First-principles data

PbTe23S12O84 (P1) / r2SCAN+rVV10 / total magnetic moment per atom: 0.0 μB per atom
Na4SiO4 (P-42_1c) / DFT-r2SCAN / formation energy per atom: -2.2 eV atom⁻¹ [experimental value: Na4SiO4 (monoclinic): formation enthalpy = -2101.2 kJ/mol (298 K)]
Be3Hg2Si5As10(121) (I-4) / r2SCAN+rVV10 (remark: may be polar) / surface energy σ: 1.0 J m-2
Na2ThOs4Si4 (I4/mmm) / DFT-r2SCAN / modulus of rigidity: 52 GPa / E-modulus: 130 GPa
Ac2MgHfTe6 (P2_1/c) / r2SCAN+rVV10 / formation energy per atom: -1.4 eV atom⁻¹
Sr3CaO4 (Pm-3m) / DFT-r2SCAN / volume per atom: 16 Å3/atom
LuAl23B48 (P-62m) / DFT-r2SCAN / formation energy per atom: -0.1 eV atom⁻¹
EuCu18In9Ga7HfO36 (P3m1) / DFT-r2SCAN / volume per atom: 13 Å3/atom